First-principles data

At the r2SCAN with semicore states level, an In atom (bonded to 6 O at 2.06 to 2.34 Å) in a-In-Ga-O (cation ratio In:Ga = 2:1) (non-defective cell, melt-quench realization 7) (remark: such values missed their lab check, which had only other elements; a learned potential made the glass) shows a ¹¹⁵In quadrupole coupling C_Q (eQV_zz/h) of -331 MHz.